Computed values

crystal  symmetry  case  functional  result
Zn4SSeTe2  Amm2  Cu substituting for Zn (next to 2 Se and 2 Te), 6.25% Cu  DFT (PBE)  unit-cell parameter a 4.166 angstrom; unit-cell parameter b 8.253 angstrom; unit-cell parameter c 11.80 angstrom; mean dopant–neighbour distance over the 4 closest atoms 2.501 angstrom; ΔV_atom/V_atom -0.892 %
BP  I-4m2  point defect Si_B, under +1.5% of biaxial strain in the (001) plane, 1 in 16  DFT (PBE)  unit-cell parameter a 3.264 angstrom; unit-cell parameter c 4.578 angstrom; mean dopant–neighbour distance over the 4 closest atoms 2.196 angstrom; ΔV_atom/V_atom 1.308 %